Calculated properties

PBEsol run on NbW3 (Fm-3m), neutral Nb-on-W antisite (next to 4 Nb and 4 W), 32-atom cell, W-rich finished: formation energy = 0.24 eV
PBEsol run on InGa4PSb4 (R3m), (11-20) surface, 4.3 Å film finished: CBM depth below vacuum = 3.85 eV
HSE06 run on Mg-Sc-Hf compound MgSc2Hf (#166), (10-10) facet, 3.7 Å film (remark: doubtful: a label or description may not fit the structure that was computed) finished: work function Φ = 3.51 eV
LDA run on Fe-Co-Pd compound FeCo7Pd4 (#156) finished: DOS near E_F (about ±0.4 eV) = 1.216 states/eV per atom, spin polarization near the Fermi level = -41.57 %, largest single-site spin moment (m_max) = 2.377 μ_B